Relaxed structures from a DFT study of Sb on S's site at the intrinsic stacking fault on (111) in ZnS (F-43m)

They can include metastable forms and reference structures, such as a clean host or a free molecule. Learned potentials proposed many of the starting structures, and made any amorphous part.

A guest at one site (S95SbZn96, charge -1), relaxed in r2SCAN:
192
Lattice="11.4345 -6.6017 0 0 13.2034 0 0 0 24.9151" pbc="T T T"
Zn 9.529 -3.313 0
Zn 3.8 0.007 0
Zn 1.905 3.289 0
Zn 9.54 3.309 0
Zn 7.635 6.609 0
Zn 1.894 9.911 0
S 5.735 -3.31 2.326
S 9.496 -3.224 2.328
Sb 0 0.001 2.327
S 3.894 -0.009 2.328
S 7.623 0.001 2.315
S 9.479 3.235 2.328
S 5.7 3.292 2.326
S 1.939 3.378 2.328
S 0 6.623 2.326
S 3.811 6.603 2.315
S 7.541 6.593 2.328
S 1.955 9.837 2.328
Zn 7.649 -4.415 3.092
Zn 5.758 -1.118 3.104
Zn 9.525 -1.055 3.104
Zn 3.786 2.187 3.092
Zn 7.586 2.176 3.104
Zn 1.909 5.547 3.104
Zn 5.677 5.484 3.104
Zn 0 8.833 3.092
Zn 3.848 8.778 3.104
Zn 2.022 -1.166 3.152
Zn 0 2.335 3.152
Zn 9.412 5.435 3.152
S 7.633 -4.406 5.439
S 5.733 -1.113 5.448
S 9.533 -1.08 5.448
S 3.802 2.196 5.439
S 7.604 2.195 5.448
S 1.902 5.522 5.448
S 5.702 5.489 5.448
S 0 8.814 5.439
S 3.831 8.797 5.448
S 1.957 -1.129 5.514
S 0 2.26 5.513
S 9.478 5.473 5.514
Zn 9.543 -5.509 6.203
Zn 7.641 -2.207 6.209
Zn 1.892 1.093 6.203
Zn 5.703 1.089 6.209
Zn 9.526 1.12 6.209
Zn 3.794 4.395 6.209
Zn 1.909 7.721 6.209
Zn 5.732 7.691 6.209
Zn 0 11.02 6.203
Zn 3.844 -2.218 6.257
Zn 0 4.439 6.257
Zn 7.591 4.383 6.257
S 9.528 -5.5 8.56
S 3.831 -2.211 8.591
S 7.631 -2.202 8.554
S 1.907 1.102 8.559
S 5.712 1.096 8.554
S 9.527 1.109 8.554
S 0 4.425 8.591
S 3.804 4.4 8.554
S 7.603 4.391 8.591
S 1.908 7.71 8.554
S 5.723 7.697 8.554
S 0 11.003 8.56
Zn 5.736 -3.311 9.342
Zn 9.533 -3.303 9.332
Zn 0 0.001 9.327
Zn 3.807 -0.001 9.332
Zn 7.623 0.001 9.324
Zn 1.902 3.299 9.332
Zn 5.698 3.291 9.342
Zn 9.529 3.307 9.332
Zn 0 6.624 9.342
Zn 3.812 6.603 9.324
Zn 7.628 6.601 9.332
Zn 1.906 9.908 9.332
S 5.724 -3.304 11.682
S 9.529 -3.3 11.676
S 0 0.001 11.673
S 3.812 0.001 11.676
S 7.623 0.001 11.669
S 1.906 3.302 11.676
S 5.711 3.298 11.682
S 9.529 3.302 11.676
S 0 6.61 11.682
S 3.812 6.603 11.669
S 7.623 6.603 11.676
S 1.905 9.903 11.676
Zn 3.813 -2.2 12.446
Zn 0 4.404 12.446
Zn 7.622 4.401 12.446
Zn 9.53 -5.501 12.451
Zn 7.626 -2.197 12.455
Zn 1.905 1.101 12.451
Zn 5.718 1.097 12.455
Zn 9.525 1.103 12.455
Zn 3.808 4.405 12.455
Zn 1.91 7.705 12.455
Zn 5.717 7.699 12.455
Zn 0 11.005 12.451
S 9.528 -5.5 14.788
S 3.809 -2.198 14.783
S 7.622 -2.197 14.791
S 1.906 1.102 14.788
S 5.72 1.101 14.791
S 9.527 1.099 14.791
S 0 4.4 14.783
S 3.813 4.405 14.791
S 7.625 4.404 14.783
S 1.907 7.701 14.791
S 5.714 7.703 14.791
S 0 11.004 14.788
Zn 5.713 -3.297 15.562
Zn 9.528 -3.299 15.564
Zn 0 0.001 15.564
Zn 3.812 0.001 15.563
Zn 7.623 0.001 15.576
Zn 1.906 3.303 15.564
Zn 5.722 3.305 15.562
Zn 9.528 3.302 15.564
Zn 0 6.598 15.562
Zn 3.811 6.603 15.576
Zn 7.622 6.603 15.563
Zn 1.906 9.903 15.564
S 5.705 -3.293 17.889
S 9.526 -3.299 17.89
S 0 0.001 17.891
S 3.813 0.003 17.89
S 7.623 0.001 17.904
S 1.908 3.303 17.89
S 5.729 3.309 17.889
S 9.529 3.299 17.89
S 0 6.59 17.889
S 3.811 6.603 17.904
S 7.621 6.605 17.89
S 1.905 9.901 17.89
Zn 7.612 -4.393 18.658
Zn 1.908 -1.1 18.669
Zn 5.714 -1.096 18.685
Zn 9.528 -1.103 18.685
Zn 0 2.204 18.669
Zn 3.823 2.208 18.659
Zn 7.627 2.203 18.685
Zn 1.906 5.499 18.685
Zn 5.72 5.505 18.685
Zn 9.526 5.502 18.669
Zn 0 8.79 18.658
Zn 3.808 8.805 18.685
S 7.598 -4.386 20.976
S 1.906 -1.1 20.989
S 5.711 -1.095 21.011
S 9.528 -1.106 21.011
S 0 2.203 20.989
S 3.836 2.216 20.976
S 7.63 2.205 21.011
S 1.907 5.495 21.011
S 5.723 5.507 21.011
S 9.528 5.502 20.989
S 0 8.775 20.976
S 3.804 8.806 21.011
Zn 9.503 -5.486 21.746
Zn 1.931 1.116 21.746
Zn 0 10.975 21.746
Zn 3.804 -2.195 21.801
Zn 7.616 -2.199 21.796
Zn 5.721 1.107 21.796
Zn 9.532 1.095 21.797
Zn 0 4.393 21.802
Zn 3.818 4.403 21.797
Zn 7.631 4.407 21.802
Zn 1.903 7.697 21.796
Zn 5.713 7.709 21.796
S 9.489 -5.477 24.045
S 1.946 1.125 24.045
S 0 10.958 24.045
S 3.807 -2.197 24.127
S 7.619 -2.199 24.12
S 5.72 1.105 24.12
S 9.53 1.097 24.12
S 0 4.397 24.127
S 3.816 4.403 24.12
S 7.627 4.405 24.127
S 1.904 7.699 24.12
S 5.715 7.706 24.12
Zn 0 0.001 24.762
Zn 5.714 -3.298 24.909
Zn 7.623 0.001 24.899
Zn 5.721 3.304 24.909
Zn 0 6.599 24.909
Zn 3.811 6.603 24.899

A guest at one site (S95SbZn96, charge -1), relaxed in r2SCAN:
192
Lattice="11.4345 -6.6017 0 0 13.2034 0 0 0 24.9151" pbc="T T T"
Zn 3.928 -0.066 0.04
Zn 1.906 3.436 0.04
Zn 11.318 6.535 0.041
S 5.737 -3.307 2.336
S 9.539 -3.306 2.326
S 7.638 -0.013 2.336
S 5.707 3.296 2.326
S 9.51 3.295 2.336
S 0.004 6.622 2.336
S 3.808 6.622 2.336
S 7.608 6.589 2.336
S 1.906 9.915 2.326
S 3.863 -0.029 2.402
S 1.906 3.36 2.402
S 11.384 6.573 2.402
Zn 1.906 -1.083 3.091
Zn 5.75 -1.119 3.146
Zn 9.547 -1.107 3.096
Zn 0.015 2.193 3.091
Zn 3.797 2.193 3.091
Zn 7.608 2.19 3.096
Zn 11.432 2.22 3.096
Zn 1.906 5.539 3.146
Zn 5.7 5.495 3.097
Zn 9.496 5.483 3.146
Zn 3.814 8.821 3.096
Zn 7.638 8.791 3.096
S 7.63 -4.406 5.441
S 1.906 -1.1 5.448
S 9.537 -1.103 5.441
S 0 2.201 5.448
S 3.812 2.202 5.448
S 7.617 2.196 5.441
S 11.433 2.209 5.441
S 5.71 5.499 5.441
S 3.813 8.811 5.441
S 5.737 -1.111 5.48
S 1.906 5.525 5.48
S 9.509 5.491 5.48
Zn 9.534 -5.503 6.216
Zn 3.811 -2.195 6.216
Zn 7.643 -2.211 6.225
Zn 1.906 1.101 6.211
Zn 5.712 1.099 6.216
Zn 9.529 1.101 6.204
Zn 0.005 4.398 6.216
Zn 3.807 4.399 6.216
Zn 7.604 4.391 6.225
Zn 1.906 7.725 6.225
Zn 5.718 7.703 6.204
Zn 0.001 11.009 6.216
S 9.529 1.101 8.544
S 5.717 7.702 8.544
S 9.529 -5.501 8.556
S 3.812 -2.2 8.556
S 7.63 -2.204 8.561
S 1.906 1.101 8.552
S 5.718 1.101 8.556
S 0 4.402 8.556
S 3.812 4.402 8.556
S 7.616 4.398 8.561
S 1.906 7.71 8.561
S 0 11.003 8.556
Zn 5.718 -3.302 9.326
Zn 9.534 -3.303 9.337
Zn 0.001 0.001 9.329
Zn 3.811 0.001 9.329
Zn 7.625 0.001 9.326
Zn 1.906 3.301 9.329
Zn 5.713 3.299 9.337
Zn 9.528 3.3 9.326
Zn -0.001 6.604 9.326
Zn 3.813 6.604 9.326
Zn 7.621 6.602 9.326
Zn 1.906 9.909 9.337
S 9.528 -3.3 11.672
S 0 0 11.666
S 3.812 0 11.666
S 7.625 0.002 11.664
S 11.432 0.002 11.664
S 1.906 3.302 11.666
S 5.718 3.302 11.671
S 9.529 3.299 11.664
S 3.814 6.603 11.664
S 7.621 6.604 11.664
S 1.906 9.902 11.671
S 5.717 9.9 11.664
Zn 3.814 -2.201 12.448
Zn 7.619 -2.198 12.446
Zn 1.906 1.101 12.449
Zn 5.719 1.099 12.448
Zn 0.001 4.404 12.448
Zn 3.811 4.404 12.448
Zn 7.627 4.404 12.446
Zn 11.433 4.401 12.448
Zn 1.906 7.698 12.446
Zn 9.527 7.701 12.448
Zn 9.529 1.101 12.455
Zn 5.717 7.703 12.455
S 9.527 -5.499 14.778
S 7.611 -2.193 14.776
S 11.432 -2.199 14.778
S 1.906 1.101 14.779
S 5.72 1.103 14.778
S 9.529 1.101 14.789
S 3.814 4.403 14.778
S 7.635 4.409 14.776
S 1.906 7.689 14.776
S 5.717 7.703 14.789
S 0.001 11.001 14.778
S 3.811 11.001 14.778
Zn 9.517 -3.294 15.547
Zn 5.729 3.308 15.547
Zn 1.906 9.89 15.547
Zn 5.714 -3.299 15.574
Zn 3.814 -0.001 15.559
Zn 7.621 0.003 15.574
Zn 1.906 3.304 15.559
Zn 9.532 3.302 15.574
Zn -0.001 6.599 15.574
Zn 3.813 6.599 15.574
Zn 7.625 6.605 15.574
Zn 11.432 6.601 15.559
S 5.711 -3.298 17.899
S 9.504 -3.286 17.864
S -0.001 0 17.878
S 3.812 0 17.878
S 7.618 0.005 17.899
S 1.906 3.303 17.878
S 5.742 3.316 17.865
S 9.535 3.304 17.899
S -0.001 6.595 17.899
S 3.813 6.596 17.899
S 7.628 6.607 17.899
S 1.906 9.875 17.865
Zn 11.409 -4.386 18.634
Zn 3.837 2.216 18.634
Zn 1.906 12.075 18.634
Zn 7.62 -4.395 18.684
Zn 5.71 -1.095 18.689
Zn 9.522 -1.099 18.685
Zn 7.627 2.207 18.685
Zn 1.906 5.493 18.689
Zn 5.724 5.502 18.685
Zn 9.536 5.507 18.689
Zn 0.003 8.797 18.684
Zn 3.809 8.797 18.685
S 11.395 -4.377 20.934
S 3.851 2.224 20.934
S 1.906 12.058 20.934
S 7.621 -4.397 21.008
S 5.713 -1.097 21.015
S 9.525 -1.099 21.008
S 7.625 2.205 21.008
S 1.906 5.497 21.015
S 5.721 5.503 21.008
S 9.533 5.505 21.015
S 0.002 8.799 21.008
S 3.81 8.799 21.008
Zn 1.906 1.101 21.651
Zn 9.541 -5.494 21.803
Zn 3.8 -2.192 21.803
Zn 7.619 -2.198 21.797
Zn 5.705 1.107 21.803
Zn 9.529 1.101 21.787
Zn 0.001 4.388 21.803
Zn 3.811 4.389 21.803
Zn 7.627 4.404 21.797
Zn 1.906 7.698 21.797
Zn 5.717 7.703 21.787
Zn 0.012 11.011 21.803
S 7.641 -2.21 24.129
S 11.402 -2.124 24.131
Sb 1.905 1.101 24.131
S 5.8 1.091 24.131
S 9.529 1.101 24.118
S 11.385 4.335 24.131
S 7.606 4.392 24.129
S 3.844 4.478 24.131
S 1.906 7.723 24.129
S 5.717 7.703 24.118
S 9.447 7.693 24.131
S 3.861 10.937 24.131
Zn 9.555 -3.316 24.895
Zn 7.663 -0.019 24.907
Zn 11.431 0.045 24.906
Zn 5.692 3.287 24.895
Zn 9.492 3.276 24.907
Zn 3.815 6.647 24.907
Zn 7.583 6.583 24.907
Zn 1.906 9.933 24.895
Zn 5.754 9.878 24.906
